| Formula | System | Functional | Remark | C_Q (e²qQ/h) of ¹⁷O [MHz] | Quadrupolar asymmetry parameter η_Q |
|---|---|---|---|---|---|
| amorphous-phase InGaZnO4 | O atom (bonded to 2 In and 1 Ga; 2.78 Å from the defect) at an O vacancy holding two H (charge 0; as two H on metals; the missing O was bonded to 3 In and 1 Zn; nearest metals In at 2.1 Å, In at 2.3 Å, Zn at 2.3 Å, In at 2.4 Å and Zn at 2.9 Å) | r2SCAN | such values missed their lab check; a learned potential made the glass; includes a lasting rearrangement of the glass | 3.31 | 0.12 |